Calculated properties

We ran r2SCAN-D4//ωB97X-D3(BJ) on the gas-phase reaction MoO2Br2 + cyclo[CH2SiH2CH2SiH2] → MoO2(CH2SiH2CH2SiH2Br)Br (second reactant: a molecular model of a carbosilane ring of two Si; surface modeled: a low-k organosilicate) (remark: not checked against measurements) and found that its ΔH‡ (298 K, singlet path, vs. separated reactants) is 128.4 kJ mol⁻¹. When MeC(NMe)2* + H2O2* → MeC(NMe)(NHMe)* + OOH* on Ni(111) (HMe-amd: N,N'-dimethylacetamidine, Me-amd: N,N'-dimethylacetamidinate) is calculated with harmonic transition-state theory on rev-vdW-DF2 (remark: this method missed its lab check on barriers; a reactant or product has no intact minimum), the log10 of the forward rate coefficient in s⁻¹ per surface site at 200 °C, for unit coverages of the reactants is 12.1, the log10 of the forward rate coefficient in s⁻¹ per surface site at 300 °C, for unit coverages of the reactants is 12.0 and the log10 of the forward rate coefficient in s⁻¹ per surface site at 400 °C, for unit coverages of the reactants is 12.0. We ran hybrid DFT (HSE06) on wurtzite Ga0.75Sc0.25N with Lu on 16.7% of the cation sites (stress-free, one quasi-random Ga28Sc12Lu8N48 cell, single domain) (remark: not checked against measurements) and found that its piezoelectric tensor component e33 is 2.18 C/m², its piezoelectric tensor component e31 is -0.57 C/m², its piezoelectric tensor component e15 is -0.22 C/m² and its e31,f is -1.97 C/m². When Rh/Ta(100) (single adatom) is calculated with transition-state theory on RPBE with r2SCAN+rVV10's prefactor (remark: the same calculation in r2SCAN+rVV10 missed its lab check on barriers), the k_hop per path along the easiest direction (T = 25 °C) is 1.4e-19 s⁻¹, the k_hop per path along the easiest direction (T = 100 °C) is 2.8e-13 s⁻¹, the k_hop per path along the easiest direction (T = 250 °C) is 4.1e-06 s⁻¹ and the k_hop per path along the easiest direction (T = 400 °C) is 0.038 s⁻¹. We ran r2SCAN+rVV10//rev-vdW-DF2 on dissociation of adsorbed cyclo[C(C(C)(CH2))CHCHCCHCH] into cyclo[C(C(C)(CH))CHCHCCHCH]* and H* on Ru(10-11) (remark: the same calculation in rev-vdW-DF2 missed its lab check) and found that its ETS − EIS, with the adsorbed reactant as initial state is 0.79 eV. We ran hybrid DFT (HSE06) on oxygen vacancy (V_O) close to the interface between amorphous Al2O3 and amorphous InGa3Zn2O8 (d = 4.2 Å from interface 1 into a-Al2O3, local coordination 4 × Al) (remark: one site in one model; one charge is only metastable; a lower structure may be missing; this method missed its lab check; includes rebonding) and found that its charge transition level above the a-InGa3Zn2O8 VBM for +1 → +2, at the fixed geometry of the initial charge state is 1.28 eV, its E_relax after vertical transition (+1 → +2) is 3.12 eV and its mass-weighted displacement ΔQ between charge states +2 and +1 is 12.0 amu^½ Å. When Al on W's site in W (Im-3m) is calculated with PBEsol on r2SCAN geometries (remark: not checked against measurements), the dissolution energy of Al, referenced to bulk Al is 0.01 eV. When the reaction SiH4 → SiH3* + H* on amorphous HfO2 with 6.7 OH per nm² (1.19 nm² cell) is calculated with HSE06-D3(BJ)//r2SCAN+rVV10 (remark: r2SCAN+rVV10 missed its lab check on barriers; a higher saddle may lie on the way; one patch of a glass that a learned potential made; other bonds change too; the saddle covers only part of the step), the ETS − EIS, with the adsorbed state as initial state (IS) is 0.85 eV and the apparent activation energy relative to the separated reactants is 0.34 eV. We ran optB88-vdW//r2SCAN+rVV10 on the reaction [C4H10O3P]* + Mo(CO)6 → [C4H10O3P]Mo(CO)5* + CO at a full inhibitor layer of butylphosphonic acid (bound by BuPO3H2 + OH* → PC4H10O3* + H2O; 3.4 per nm²), less one molecule per cell, on a-SiO2 (4.1 OH/nm²) (A = 1.45 nm² per cell) (remark: not checked against measurements; one patch of a glass that a learned potential made; the separated products may be too high; the slab has a lower form) and found that its reaction energy from the separated reactants to the separated products is -0.18 eV. We ran B2GP-PLYP-D3(BJ)//ωB97X-D3(BJ) on the dissociation of GaH2I into GaH2 and I in the gas phase (remark: not checked against measurements) and found that its bond dissociation energy (BDE) at 0 K is 3.32 eV. We ran DFT (r2SCAN) on an O atom (bonded to 1 Ga and 2 Zn; 3.57 Å from the defect) at an O vacancy holding two H (charge +2; as one H on metal and a hydroxyl; the missing O was bonded to 1 In and 3 Zn; nearest metals Zn at 2.0 Å, Zn at 2.0 Å, In at 2.1 Å, Zn at 2.4 Å and Zn at 3.6 Å) in a-InGaZnO (In:Ga:Zn = 1:1:2) (remark: such values missed their lab check; a learned potential made the glass) and found that its NQCC C_Q for ¹⁷O is 4.77 MHz and its η (EFG) is 0.40. We ran hybrid DFT (HSE06) on Co_Te defect in a free-standing 2H-MoTe2 monolayer (remark: the spin is unsure; may be a broken-symmetry spin state; such sites, shapes and spins missed their lab check) and found that its net spin magnetic moment (q = 0) is 1 μB.